Relaxed structures from a DFT study of a regular N atom near the interface of nitrided SiO2 on the polar faces of 4H-SiC

They can include metastable forms and reference structures, such as a clean host or a free molecule. Learned potentials proposed many of the starting structures, and made any amorphous part.

A reaction's end (C83H4N13O62Si122, charge +1), relaxed in r2SCAN:
284
Lattice="11.0972 0 0 -0.4268 11.089 0 -0.4669 -0.38 26.8402" pbc="T T T"
C 7.985 0.683 0.534
C 2.026 2.06 0.707
C 6.337 6.527 0.745
C 3.277 7.292 0.691
C 0.211 7.961 0.681
C 10.152 2.939 0.788
N 4.985 1.356 0.909
C 1.21 5.065 0.862
N 8.374 8.781 0.885
N 5.399 9.566 0.864
N 2.44 10.248 0.941
N 10.537 10.976 0.896
N 4.171 4.293 0.962
N 9.273 5.848 0.998
N 7.093 3.61 1.139
Si 9.731 1.133 1.314
Si 6.644 1.764 1.348
Si 5.015 7.862 1.272
Si 1.988 8.554 1.335
Si 10.047 9.292 1.298
Si 7.101 9.988 1.257
Si 1.572 0.326 1.361
Si 3.744 2.585 1.362
Si 0.782 3.334 1.426
Si 8.921 4.185 1.442
Si 2.921 5.532 1.433
Si 8.049 7.084 1.407
Si 4.117 10.735 1.363
Si 5.748 4.866 1.452
Si -0.133 6.275 1.471
H 7.114 3.557 2.169
C 1.575 0.378 3.248
C 9.685 1.131 3.212
C 6.706 1.847 3.235
C 4.992 7.771 3.192
C 1.99 8.498 3.23
C 10.125 9.24 3.208
C 7.127 10.027 3.183
C 4.138 10.731 3.247
C 3.708 2.589 3.253
C 0.746 3.334 3.291
C 8.839 4.091 3.296
C 5.847 4.831 3.305
C 2.879 5.565 3.297
C -0.117 6.291 3.319
C 7.981 7.059 3.275
Si 6.271 0.125 3.891
Si 3.282 0.865 3.897
Si 0.303 1.604 3.892
Si 8.421 2.339 3.901
Si 5.404 3.082 3.914
Si 2.45 3.83 3.921
Si 10.562 4.566 3.938
Si 7.56 5.346 3.935
Si 4.572 6.072 3.922
Si 1.591 6.791 3.92
Si 9.693 7.542 3.913
Si 6.696 8.297 3.865
Si 3.706 9.004 3.87
Si 0.72 9.739 3.88
Si 8.838 10.483 3.852
C 6.275 0.136 5.782
C 3.289 0.873 5.786
C 0.3 1.607 5.778
C 8.411 2.351 5.782
C 5.431 3.092 5.789
C 2.448 3.834 5.798
C 10.55 4.57 5.806
C 7.557 5.324 5.803
C 4.579 6.064 5.798
C 1.587 6.791 5.803
C 9.688 7.537 5.793
C 6.694 8.281 5.769
C 3.711 9.003 5.773
C 0.727 9.736 5.773
C 8.835 10.48 5.753
Si 1.581 0.369 6.405
Si 9.691 1.108 6.401
Si 6.706 1.857 6.424
Si 3.724 2.598 6.421
Si 0.737 3.333 6.418
Si 8.834 4.084 6.415
Si 5.851 4.824 6.43
Si 2.874 5.563 6.426
Si -0.127 6.306 6.421
Si 7.979 7.052 6.426
Si 4.994 7.786 6.426
Si 2.007 8.514 6.43
Si 10.118 9.259 6.418
Si 7.129 9.997 6.413
Si 4.139 10.728 6.42
C 1.585 0.366 8.281
C 9.69 1.105 8.275
C 6.707 1.863 8.306
C 3.733 2.603 8.293
C 0.737 3.337 8.291
C 8.828 4.089 8.281
C 5.848 4.821 8.311
C 2.878 5.563 8.298
C -0.133 6.31 8.291
C 7.981 7.045 8.313
C 4.993 7.779 8.312
C 2.006 8.512 8.323
C 10.119 9.261 8.307
C 7.127 9.995 8.302
C 4.14 10.727 8.311
Si -0.116 -0.105 8.942
Si 7.987 0.629 8.941
Si 4.997 1.366 8.947
Si 2.034 2.079 8.896
Si 10.094 2.839 8.875
Si 7.132 3.593 8.944
Si 1.164 5.096 8.9
Si 9.268 5.806 8.941
Si 8.413 8.773 8.947
Si 4.144 4.327 8.956
Si 6.272 6.548 8.952
Si 3.288 7.281 8.965
Si 0.293 8.023 8.96
Si 5.421 9.496 8.954
Si 2.43 10.236 8.962
C 10.087 2.838 10.721
C -0.108 -0.095 10.844
C 7.989 0.635 10.835
C 4.994 1.368 10.838
C 2.045 2.07 10.754
C 7.139 3.599 10.834
C 1.166 5.108 10.758
C 9.272 5.803 10.839
C 6.276 6.546 10.843
C 8.416 8.781 10.838
C 4.148 4.33 10.861
C 3.281 7.272 10.868
C 0.28 8.02 10.865
C 5.415 9.486 10.85
C 2.425 10.231 10.87
Si 0.733 3.336 11.164
Si 9.71 1.145 11.447
Si 8.867 4.066 11.449
Si 7.991 7.05 11.448
Si 1.591 0.396 11.513
Si 6.701 1.874 11.451
Si 3.705 2.602 11.473
Si 5.866 4.824 11.489
Si 2.846 5.542 11.501
Si -0.12 6.278 11.5
Si 4.987 7.753 11.503
Si 1.986 8.498 11.498
Si 10.12 9.283 11.487
Si 7.121 10.001 11.465
Si 4.141 10.728 11.473
C 0.735 3.33 12.887
C 9.727 1.173 13.344
C 6.686 1.886 13.318
C 8 7.06 13.31
C 3.69 2.613 13.38
C 8.902 4.053 13.366
C 5.906 4.834 13.4
C 2.827 5.505 13.436
C 4.97 7.725 13.422
C 1.97 8.488 13.38
C 10.114 9.315 13.395
C 7.112 10.011 13.35
C 4.139 10.715 13.361
C 1.594 0.418 13.502
C -0.127 6.255 13.452
Si 0.36 1.841 13.912
Si 8.408 2.361 13.937
Si 2.215 3.738 13.903
Si -0.373 4.385 13.915
Si 7.663 5.334 13.937
Si 3.686 8.986 13.94
Si 6.258 0.162 13.959
Si 3.336 0.89 14.019
Si 5.424 3.13 14
Si 9.678 7.586 13.97
Si 6.7 8.266 13.983
Si 8.806 10.556 13.957
Si 4.554 5.966 14.065
Si 1.569 6.735 14.093
Si 0.72 9.746 14.083
C 0.737 3.302 15.209
H 6.711 8.259 15.464
O 3.641 0.971 15.643
O 8.392 2.195 15.577
O 7.951 5.458 15.551
O 3.491 8.947 15.563
O 8.558 10.741 15.592
N 6.305 0.412 15.702
O 4.555 5.686 15.706
N 9.505 7.782 15.681
N 5.378 3.107 15.761
N 0.74 9.432 15.831
N 1.636 6.799 15.87
Si 7.927 0.757 16.207
Si 5.061 1.468 16.305
H 0.721 3.276 16.298
Si 2.139 8.441 16.306
Si 8.988 6.325 16.444
Si 5.015 4.5 16.742
O 10.361 5.449 16.707
Si -0.619 8.782 16.711
Si 0.615 6.26 17.185
O 6.128 5.173 17.724
O 0.034 7.689 17.735
O 7.924 0.871 17.787
O 3.915 3.937 17.837
O 8.229 6.774 17.769
O 2.603 8.416 17.832
O 9.761 9.697 17.838
O 4.91 1.521 17.922
Si 6.876 6.352 18.533
O 1.164 5.658 18.612
O 5.956 7.678 18.698
O 0.276 0.66 18.847
Si 3.996 2.595 18.757
O 2.515 1.994 18.975
Si 10.009 10.474 19.229
Si 7.623 0.385 19.288
O 6.027 10.344 19.335
Si 2.472 8.856 19.365
O 2.072 10.422 19.367
Si 1.725 0.742 19.573
Si 5.535 8.839 19.746
O 9.001 -0.247 19.809
O 7.434 5.816 19.948
Si 0.686 6.381 20.024
O 3.948 8.782 20.011
O 10.145 6.219 20.123
O 1.435 7.84 20.102
O 7.412 1.731 20.156
O 4.63 2.813 20.221
O -0.377 9.803 20.566
Si 8.808 5.524 20.753
O 8.927 3.896 20.874
O 6.233 8.448 21.148
O 1.434 0.854 21.181
Si 7.92 2.713 21.349
O 1.197 5.654 21.39
Si 5.128 2.613 21.738
Si 0.217 10.666 21.827
O 6.547 3.38 21.922
O 5.432 1.067 22.153
O 8.579 6.137 22.226
O 7.591 10.431 22.18
O 8.655 1.846 22.515
Si 6.605 9.204 22.507
O 10.535 0.045 22.775
O 3.98 3.11 22.751
O 1.261 9.89 22.802
Si 8.982 0.334 22.995
Si 1.301 5.782 22.988
O 5.306 9.8 23.26
O 2.374 6.905 23.445
Si 5.272 0.23 23.525
Si 7.73 6.612 23.489
O 7.334 8.164 23.464
O 1.82 4.368 23.55
O 6.395 5.705 23.668
O -0.085 6.142 23.735
O 3.715 0.22 23.881
Si 3.176 3.655 24.025
Si 2.034 10.346 24.155
O 8.648 0.033 24.577
O 6.136 0.862 24.776
O 4.191 4.672 24.777
Si 5.294 5.847 24.826
O 8.631 6.527 24.814
O 4.598 7.311 24.753
Si 2.995 7.516 24.795
O 2.573 9.05 24.938
O 1.503 0.119 25.131
O 2.642 2.532 25.067
Si 10.128 6.057 25.083
O -0.066 2.143 25.197
O 8.238 2.384 25.393
Si 7.599 0.86 25.493
O 9.986 4.469 25.456
Si 1.419 1.644 25.664
Si 9.735 2.912 25.801
O 2.507 6.695 26.122
O -0.291 7.148 26.119
O 6.128 5.784 26.217
H 0.793 4.695 26.612

A reaction's end (C83H4N13O62Si122, charge +1), relaxed in HSE06:
284
Lattice="11.0972 0 0 -0.4268 11.089 0 -0.4669 -0.38 26.8402" pbc="T T T"
C 7.989 0.696 0.464
C 2.02 2.069 0.726
C 3.27 7.299 0.698
C 0.186 7.953 0.69
Si 6.613 1.953 0.808
C 10.119 2.947 0.801
C 6.323 6.52 0.758
N 4.987 1.399 0.888
N 7.056 3.609 0.932
C 1.197 5.068 0.88
N 8.354 8.796 0.912
N 5.388 9.57 0.884
N 10.522 10.983 0.919
N 4.17 4.297 0.99
N 9.23 5.824 1.03
N 2.44 10.258 0.965
Si 9.722 1.154 1.321
Si 5.008 7.852 1.3
Si 1.974 8.553 1.349
Si 10.031 9.294 1.318
Si 7.08 10 1.272
Si 1.564 0.333 1.38
Si 3.725 2.619 1.387
Si 0.755 3.342 1.44
Si 8.784 4.139 1.446
Si 2.92 5.534 1.444
Si 8.03 7.08 1.426
Si 4.123 10.738 1.386
Si 5.804 4.798 1.454
Si -0.175 6.258 1.484
H 7.003 1.562 2.458
C 9.661 1.142 3.224
C 4.982 7.778 3.21
C 1.979 8.501 3.24
C 10.112 9.245 3.224
C 7.113 10.045 3.199
C 1.567 0.383 3.263
C 3.707 2.589 3.267
C 0.734 3.337 3.302
C 8.81 4.084 3.309
C 5.851 4.827 3.308
C 2.871 5.569 3.307
C -0.133 6.294 3.33
C 7.968 7.061 3.293
C 4.137 10.747 3.265
C 6.717 1.842 3.477
Si 3.273 0.871 3.914
Si 0.291 1.607 3.9
Si 5.4 3.109 3.929
Si 2.441 3.835 3.927
Si 10.539 4.569 3.936
Si 7.549 5.335 3.942
Si 4.572 6.069 3.92
Si 1.579 6.792 3.925
Si 9.679 7.544 3.923
Si 6.689 8.299 3.877
Si 3.694 9.006 3.879
Si 0.71 9.742 3.891
Si 8.827 10.491 3.868
Si 6.255 0.099 3.973
Si 8.441 2.368 3.982
C 6.263 0.121 5.839
C 3.285 0.873 5.799
C 0.293 1.607 5.785
C 8.423 2.358 5.84
C 5.427 3.094 5.804
C 2.443 3.833 5.802
C 10.541 4.572 5.809
C 7.552 5.324 5.814
C 4.576 6.063 5.799
C 1.581 6.792 5.807
C 9.68 7.54 5.802
C 6.689 8.284 5.779
C 3.702 9.005 5.78
C 0.719 9.737 5.781
C 8.826 10.484 5.768
Si 1.574 0.37 6.412
Si 9.693 1.106 6.425
Si 6.703 1.858 6.447
Si 3.72 2.6 6.428
Si 0.729 3.336 6.419
Si 8.833 4.094 6.438
Si 5.847 4.826 6.439
Si 2.87 5.564 6.425
Si -0.134 6.308 6.421
Si 7.973 7.052 6.432
Si 4.988 7.785 6.429
Si 1.999 8.514 6.434
Si 10.111 9.26 6.425
Si 7.126 9.99 6.438
Si 4.125 10.723 6.445
C 1.579 0.365 8.285
C 9.689 1.102 8.29
C 6.701 1.864 8.322
C 3.729 2.604 8.297
C 0.732 3.338 8.293
C 8.825 4.096 8.296
C 5.844 4.823 8.318
C 2.875 5.563 8.296
C -0.138 6.311 8.291
C 7.977 7.047 8.318
C 4.988 7.779 8.313
C 2.001 8.513 8.325
C 10.115 9.261 8.312
C 7.125 9.992 8.318
C 4.13 10.726 8.328
Si -0.118 -0.106 8.95
Si 7.984 0.629 8.949
Si 2.03 2.079 8.895
Si 10.09 2.84 8.877
Si 7.128 3.596 8.95
Si 1.16 5.098 8.895
Si 9.265 5.81 8.946
Si 4.991 1.367 8.953
Si 4.14 4.329 8.957
Si 6.268 6.549 8.953
Si 3.284 7.28 8.964
Si 0.288 8.022 8.96
Si 8.411 8.772 8.954
Si 5.415 9.495 8.959
Si 2.422 10.235 8.969
C 10.083 2.837 10.719
C -0.11 -0.096 10.846
C 7.986 0.635 10.837
C 4.989 1.368 10.839
C 2.043 2.068 10.75
C 7.136 3.6 10.835
C 1.163 5.11 10.751
C 9.27 5.805 10.839
C 6.273 6.548 10.842
C 8.414 8.781 10.839
C 4.145 4.33 10.859
C 3.277 7.271 10.864
C 0.277 8.018 10.862
C 5.41 9.485 10.851
C 2.419 10.23 10.871
Si 0.731 3.337 11.148
Si 9.708 1.146 11.443
Si 6.697 1.876 11.446
Si 8.865 4.067 11.444
Si 7.988 7.05 11.442
Si 1.588 0.397 11.513
Si 3.701 2.603 11.468
Si 5.863 4.825 11.484
Si 2.842 5.542 11.495
Si -0.122 6.277 11.495
Si 4.983 7.752 11.499
Si 1.982 8.495 11.492
Si 10.117 9.282 11.483
Si 7.117 10.001 11.46
Si 4.136 10.728 11.468
C 0.734 3.331 12.869
C 9.727 1.173 13.335
C 6.683 1.888 13.309
C 7.998 7.062 13.302
C 7.108 10.011 13.34
C 3.686 2.615 13.372
C 8.903 4.052 13.355
C 5.906 4.835 13.392
C 2.824 5.503 13.427
C -0.129 6.253 13.441
C 4.968 7.723 13.414
C 1.966 8.485 13.371
C 10.112 9.315 13.386
C 4.135 10.714 13.353
C 1.591 0.42 13.495
Si 6.254 0.164 13.944
Si 0.358 1.843 13.894
Si 8.406 2.361 13.923
Si 2.209 3.737 13.886
Si -0.373 4.383 13.898
Si 7.665 5.334 13.924
Si 3.683 8.984 13.928
Si 8.803 10.556 13.943
Si 3.335 0.892 14.009
Si 5.421 3.131 13.988
Si 9.678 7.584 13.956
Si 6.698 8.267 13.97
Si 4.552 5.964 14.055
Si 1.565 6.732 14.081
Si 0.719 9.744 14.07
C 0.734 3.301 15.182
H 6.711 8.262 15.45
O 7.964 5.457 15.534
O 3.486 8.942 15.548
O 3.646 0.977 15.63
O 8.391 2.195 15.559
O 8.551 10.742 15.574
N 6.303 0.417 15.683
N 5.378 3.111 15.745
O 4.557 5.682 15.693
N 9.51 7.778 15.666
N 0.74 9.426 15.812
N 1.633 6.795 15.856
Si 7.924 0.759 16.181
Si 5.064 1.475 16.287
H 0.718 3.273 16.269
Si 2.133 8.434 16.281
Si 8.999 6.32 16.427
Si 5.025 4.502 16.727
O 10.369 5.446 16.691
Si -0.614 8.775 16.692
Si 0.616 6.26 17.174
O 6.143 5.172 17.701
O 0.034 7.685 17.718
O 7.92 0.871 17.758
O 3.938 3.946 17.834
O 8.241 6.766 17.751
O 2.593 8.411 17.806
O 9.781 9.699 17.817
O 4.925 1.532 17.903
Si 6.892 6.344 18.515
O 1.161 5.66 18.603
Si 4.012 2.599 18.74
O 5.971 7.667 18.68
O 0.304 0.666 18.801
O 2.532 1.995 18.927
Si 10.035 10.49 19.195
Si 7.636 0.379 19.255
Si 2.477 8.852 19.335
O 6.059 10.323 19.312
O 2.087 10.42 19.341
Si 1.749 0.744 19.529
Si 5.543 8.829 19.719
O 9.033 -0.211 19.769
O 7.449 5.813 19.929
Si 0.691 6.382 20.016
O 3.956 8.78 19.966
O 7.398 1.721 20.12
O 10.153 6.212 20.124
O 1.443 7.839 20.082
O 4.614 2.801 20.22
O -0.347 9.831 20.534
Si 8.816 5.506 20.736
O 8.931 3.877 20.83
O 1.468 0.876 21.133
O 6.208 8.436 21.133
Si 7.918 2.702 21.304
O 1.197 5.67 21.391
Si 5.133 2.619 21.73
Si 0.257 10.694 21.787
O 6.556 3.378 21.886
O 7.642 10.387 22.1
O 5.44 1.079 22.16
O 8.579 6.085 22.221
O 8.645 1.818 22.459
Si 6.635 9.192 22.47
O 10.57 0.079 22.72
O 4.009 3.123 22.762
O 1.295 9.942 22.784
Si 9.01 0.311 22.91
Si 1.301 5.78 22.989
O 5.374 9.823 23.255
O 7.365 8.148 23.416
Si 5.306 0.234 23.523
O 1.844 4.368 23.531
Si 7.74 6.594 23.477
O 2.352 6.912 23.457
O 6.399 5.711 23.684
O -0.079 6.119 23.753
O 3.763 0.207 23.916
Si 3.196 3.672 24.029
Si 2.049 10.366 24.155
O 8.678 -0.031 24.484
O 4.583 7.329 24.711
O 6.183 0.868 24.776
O 4.2 4.692 24.784
Si 5.293 5.876 24.833
O 8.64 6.534 24.801
Si 2.984 7.526 24.796
O 2.546 9.055 24.934
O 1.529 0.15 25.126
O 2.669 2.551 25.079
Si 10.128 6.061 25.096
O -0.027 2.183 25.222
O 8.319 2.334 25.321
Si 7.687 0.823 25.412
O 9.975 4.482 25.486
Si 1.446 1.667 25.68
Si 9.758 2.922 25.819
O 2.529 6.718 26.139
O -0.309 7.15 26.141
O 6.105 5.868 26.227
H 0.775 4.697 26.631

A reaction's end (C83H4N13O62Si122, charge +1), relaxed in HSE06:
284
Lattice="11.0972 0 0 -0.4268 11.089 0 -0.4669 -0.38 26.8402" pbc="T T T"
C 7.991 0.682 0.547
C 2.034 2.061 0.721
C 3.281 7.295 0.699
C 0.209 7.956 0.686
C 10.155 2.938 0.808
C 6.334 6.529 0.752
N 4.989 1.355 0.931
C 1.211 5.065 0.88
N 8.376 8.781 0.906
N 5.402 9.566 0.887
N 10.541 10.974 0.915
N 4.174 4.293 0.983
N 9.272 5.847 1.02
N 2.443 10.246 0.96
N 7.096 3.608 1.166
Si 9.735 1.13 1.33
Si 5.016 7.863 1.294
Si 1.988 8.552 1.348
Si 10.049 9.289 1.314
Si 7.104 9.988 1.276
Si 1.575 0.325 1.376
Si 6.649 1.764 1.365
Si 3.749 2.585 1.381
Si 0.786 3.333 1.442
Si 2.925 5.534 1.447
Si 8.048 7.084 1.422
Si 4.12 10.735 1.384
Si 8.922 4.184 1.462
Si 5.75 4.867 1.469
Si -0.134 6.274 1.487
H 7.115 3.557 2.197
C 9.687 1.13 3.224
C 6.709 1.846 3.248
C 4.993 7.771 3.207
C 1.991 8.497 3.241
C 10.127 9.239 3.22
C 7.129 10.027 3.196
C 1.578 0.378 3.26
C 3.71 2.589 3.267
C 0.749 3.334 3.304
C 8.84 4.09 3.312
C 5.85 4.832 3.32
C 2.881 5.566 3.309
C -0.117 6.291 3.333
C 7.98 7.059 3.288
C 4.14 10.73 3.263
Si 6.272 0.125 3.903
Si 3.283 0.865 3.908
Si 0.305 1.603 3.901
Si 8.423 2.338 3.913
Si 5.407 3.081 3.924
Si 2.453 3.83 3.931
Si 10.564 4.566 3.948
Si 7.561 5.346 3.946
Si 4.574 6.072 3.934
Si 1.592 6.791 3.93
Si 9.693 7.542 3.922
Si 6.697 8.298 3.877
Si 3.706 9.003 3.881
Si 0.722 9.739 3.889
Si 8.84 10.482 3.862
C 6.276 0.136 5.79
C 3.29 0.873 5.793
C 0.301 1.607 5.784
C 8.412 2.35 5.789
C 5.433 3.092 5.796
C 2.449 3.834 5.805
C 10.551 4.569 5.813
C 7.558 5.324 5.81
C 4.58 6.064 5.806
C 1.588 6.791 5.809
C 9.688 7.537 5.8
C 6.695 8.282 5.776
C 3.711 9.002 5.78
C 0.727 9.736 5.779
C 8.836 10.479 5.759
Si 1.581 0.369 6.408
Si 9.692 1.107 6.404
Si 6.707 1.857 6.428
Si 3.726 2.598 6.424
Si 0.738 3.333 6.421
Si 8.835 4.084 6.418
Si 5.851 4.824 6.434
Si 2.875 5.563 6.429
Si -0.127 6.306 6.423
Si 7.98 7.053 6.431
Si 4.995 7.786 6.431
Si 2.008 8.514 6.434
Si 10.119 9.258 6.422
Si 7.13 9.997 6.418
Si 4.139 10.727 6.424
C 1.585 0.365 8.281
C 9.69 1.104 8.274
C 6.707 1.863 8.308
C 3.735 2.604 8.293
C 0.738 3.337 8.293
C 8.828 4.09 8.281
C 5.849 4.821 8.313
C 2.879 5.563 8.299
C -0.133 6.31 8.291
C 7.982 7.045 8.314
C 4.993 7.778 8.313
C 2.006 8.512 8.324
C 10.12 9.261 8.308
C 7.127 9.995 8.303
C 4.14 10.727 8.312
Si -0.115 -0.105 8.941
Si 7.987 0.629 8.939
Si 4.998 1.366 8.945
Si 2.036 2.078 8.893
Si 10.094 2.838 8.87
Si 7.132 3.593 8.942
Si 1.164 5.097 8.896
Si 9.269 5.806 8.939
Si 8.413 8.774 8.945
Si 4.145 4.327 8.956
Si 6.273 6.548 8.95
Si 3.288 7.28 8.964
Si 0.293 8.023 8.958
Si 5.421 9.496 8.953
Si 2.43 10.236 8.961
C 2.047 2.068 10.747
C 10.085 2.837 10.713
C -0.108 -0.095 10.839
C 7.989 0.635 10.829
C 4.993 1.367 10.833
C 7.139 3.599 10.829
C 1.166 5.11 10.75
C 9.273 5.802 10.833
C 6.276 6.546 10.839
C 8.415 8.781 10.832
C 5.414 9.485 10.846
C 4.148 4.33 10.856
C 3.28 7.271 10.863
C 0.279 8.019 10.86
C 2.424 10.231 10.865
Si 0.733 3.336 11.144
Si 9.71 1.145 11.438
Si 6.7 1.875 11.442
Si 8.867 4.065 11.44
Si 7.991 7.05 11.438
Si 1.59 0.397 11.507
Si 3.705 2.602 11.465
Si 5.866 4.823 11.482
Si 2.845 5.542 11.494
Si -0.12 6.277 11.493
Si 4.986 7.752 11.496
Si 1.985 8.496 11.489
Si 10.119 9.283 11.479
Si 7.12 10.001 11.456
Si 4.141 10.728 11.464
C 0.734 3.33 12.866
C 9.728 1.173 13.331
C 6.684 1.887 13.306
C 8 7.062 13.297
C 7.11 10.012 13.337
C 4.137 10.714 13.349
C 3.688 2.615 13.368
C 8.904 4.052 13.353
C 5.907 4.834 13.391
C 2.825 5.503 13.426
C -0.128 6.253 13.44
C 4.969 7.723 13.412
C 1.967 8.486 13.369
C 10.112 9.316 13.383
C 1.592 0.419 13.488
Si 6.256 0.165 13.944
Si 0.359 1.842 13.89
Si 8.408 2.36 13.922
Si 2.211 3.737 13.883
Si -0.372 4.383 13.895
Si 7.667 5.335 13.921
Si 3.684 8.984 13.927
Si 8.803 10.557 13.943
Si 3.336 0.891 14.003
Si 5.422 3.13 13.989
Si 9.679 7.586 13.956
Si 6.7 8.267 13.967
Si 4.553 5.963 14.055
Si 1.567 6.734 14.082
Si 0.719 9.745 14.066
C 0.735 3.301 15.178
H 6.714 8.263 15.447
O 7.963 5.46 15.531
O 3.485 8.943 15.546
O 3.643 0.974 15.623
O 8.391 2.194 15.559
O 8.549 10.744 15.574
N 6.302 0.418 15.683
N 5.375 3.109 15.747
O 4.552 5.676 15.692
N 9.508 7.782 15.666
N 0.738 9.429 15.809
N 1.633 6.799 15.857
Si 7.923 0.761 16.186
Si 5.058 1.471 16.286
H 0.719 3.272 16.266
Si 2.131 8.44 16.283
Si 8.995 6.325 16.427
Si 5.018 4.499 16.732
O 10.366 5.45 16.69
Si -0.615 8.78 16.693
Si 0.613 6.262 17.173
O 6.13 5.179 17.707
O 8.231 6.77 17.749
O 0.032 7.687 17.717
O 7.918 0.874 17.765
O 3.93 3.935 17.837
O 2.587 8.432 17.81
O 9.787 9.703 17.823
O 4.906 1.521 17.901
Si 6.884 6.349 18.52
O 1.157 5.662 18.602
Si 3.999 2.588 18.746
O 5.969 7.674 18.696
O 0.279 0.668 18.836
O 2.517 1.992 18.954
Si 10.017 10.48 19.215
Si 7.625 0.378 19.262
Si 2.468 8.86 19.344
O 6.031 10.338 19.309
O 2.068 10.424 19.367
Si 1.726 0.746 19.562
Si 5.535 8.841 19.73
O 9.001 -0.256 19.776
O 7.447 5.812 19.93
Si 0.686 6.383 20.016
O 3.947 8.781 19.976
O 7.415 1.716 20.14
O 10.149 6.21 20.124
O 1.432 7.842 20.08
O 4.619 2.785 20.218
O -0.375 9.828 20.562
Si 8.811 5.508 20.741
O 8.926 3.881 20.848
O 6.214 8.468 21.142
O 1.436 0.873 21.166
Si 7.917 2.703 21.328
O 1.197 5.675 21.39
Si 5.129 2.606 21.732
Si 0.219 10.692 21.82
O 6.546 3.376 21.89
O 5.44 1.07 22.171
O 8.576 6.1 22.222
O 7.622 10.416 22.171
O 8.641 1.843 22.503
Si 6.62 9.205 22.497
O 10.541 0.075 22.769
O 3.994 3.112 22.752
O 1.263 9.925 22.801
Si 8.986 0.339 22.99
Si 1.302 5.781 22.988
O 5.343 9.813 23.275
O 7.347 8.146 23.432
Si 5.29 0.232 23.541
O 1.835 4.364 23.524
Si 7.738 6.597 23.482
O 2.364 6.903 23.461
O 6.402 5.702 23.688
O -0.077 6.122 23.755
O 3.736 0.209 23.896
Si 3.185 3.659 24.019
Si 2.038 10.356 24.158
O 8.646 0.039 24.568
O 4.591 7.313 24.737
O 6.146 0.867 24.794
O 4.192 4.678 24.774
Si 5.291 5.855 24.831
O 8.642 6.53 24.805
Si 2.992 7.521 24.801
O 2.556 9.049 24.933
O 1.518 0.134 25.137
O 2.644 2.546 25.069
Si 10.131 6.055 25.097
O -0.054 2.158 25.221
O 8.254 2.379 25.411
Si 7.61 0.86 25.503
O 9.982 4.474 25.486
Si 1.431 1.655 25.675
Si 9.743 2.915 25.823
O 2.528 6.714 26.143
O -0.299 7.142 26.142
O 6.103 5.806 26.232
H 0.789 4.695 26.631
